Computed values

orthorhombic MgTa2S4 [#44]; GW (G₀W₀@r2SCAN); calculated band gap: 0.61 eV
tetragonal Pd3Be [#121]; r²SCAN; energy of formation: -0.37 eV per atom